Simulation summary

According to r²SCAN, As impurity at the bcc-Mo Σ11(332)[1-10] STGB (Mo-site substitution at the site of greatest compression, GB area per solute 0.93 nm²) (remark: this method missed its lab check) has an E_seg vs. substitutional solute in bulk Mo (E_seg < 0: segregation favored) of -0.49 eV.